compound	symmetry	system	theory	result	measured
zinc indium oxide Zn2In2O5	R3m	-	DFT-r2SCAN	density ρ 6.30 g/cc; E_compound − E_competing phases 94 meV/atom; cohesive energy (E_coh) 4.10 eV per atom	-
intermetallic Ti5Ga4	P6_3/mcm	-	DFT-r2SCAN	density ρ 5.98 g/cc; E_compound − E_competing phases 18 meV/atom; cohesive energy (E_coh) 4.36 eV per atom; DOS at the Fermi level 0.84 per eV per atom	-
titanium tantalum boride Ti4TaB6	Amm2	-	DFT-r2SCAN	density ρ 6.52 g/cc; E_compound − E_competing phases 0 meV/atom; cohesive energy (E_coh) 6.77 eV per atom; DOS at the Fermi level 0.33 per eV per atom	-
defect chalcopyrite zinc selenogallate	I-4	-	DFT-r2SCAN	density ρ 5.10 g/cc; E_compound − E_competing phases -26 meV/atom; cohesive energy (E_coh) 3.24 eV per atom	density 5.21 g/cm³ (defect chalcopyrite, structure uncertain)
yttrium scandium nitride YSc5N6	C2/m	-	DFT-r2SCAN	density ρ 4.61 g/cc; E_compound − E_competing phases 39 meV/atom; cohesive energy (E_coh) 6.52 eV per atom	-
gamma′-tetrairon mononitride	Pm-3m	-	DFT-r2SCAN	density ρ 7.23 g/cc; E_compound − E_competing phases 23 meV/atom; cohesive energy (E_coh) 4.75 eV per atom; DOS at the Fermi level 0.48 per eV per atom	density 7212 kg/m³ (E2_1 cubic)
iron nickel boride Fe2NiB	I-4	-	DFT-r2SCAN	density ρ 7.79 g/cc; E_compound − E_competing phases 61 meV/atom; cohesive energy (E_coh) 5.20 eV per atom; DOS at the Fermi level 0.60 per eV per atom	-
FeVO4 (iron orthovanadate)	I4_1md	-	r2SCAN+U	density ρ 4.69 g/cc; E_compound − E_competing phases 88 meV/atom	FeVO4 (P-1): density 3650 kg/m³, or 3.65 g/cm³
barium iron oxide Ba3Fe2O6	Cmce	-	r2SCAN+U	density ρ 5.27 g/cc; E_compound − E_competing phases 74 meV/atom	-
willemite (zinc orthosilicate)	-	no spin	DFT-r2SCAN	density ρ 4.26 g/cc; cohesive energy (E_coh) 4.97 eV per atom	Zn2SiO4 (willemite, R-3): density 4 g/cm³ (specific gravity)
Sc3SbTe3	Pm-3m	-	DFT-r2SCAN	density ρ 5.35 g/cc; E_compound − E_competing phases 110 meV/atom; cohesive energy (E_coh) 4.29 eV per atom; DOS at the Fermi level 0.20 per eV per atom	-
Gd2Mo3O12 (gadolinium molybdate)	C2/c	-	r2SCAN+U	density ρ 5.63 g/cc; E_compound − E_competing phases -20 meV/atom	Gd2Mo3O12 (phase not stated): density 4.58 g/cm³ (single crystal)
TlO(OH)	Pmn2_1	-	DFT-r2SCAN	density ρ 8.72 g/cc; E_compound − E_competing phases 0 meV/atom; cohesive energy (E_coh) 3.41 eV per atom	-
intermetallic TaNi4Ir	F-43m	-	DFT-r2SCAN	density ρ 14.07 g/cc; E_compound − E_competing phases 13 meV/atom; cohesive energy (E_coh) 5.93 eV per atom; DOS at the Fermi level 0.62 per eV per atom	-
orthorhombic perovskite scandium chromite	-	-	r2SCAN+U	density ρ 4.83 g/cc; E_compound − E_competing phases 23 meV/atom	-
Rb2K5O2Br3	I4/mmm	-	DFT-r2SCAN	density ρ 2.85 g/cc; E_compound − E_competing phases 0 meV/atom; cohesive energy (E_coh) 2.87 eV per atom	-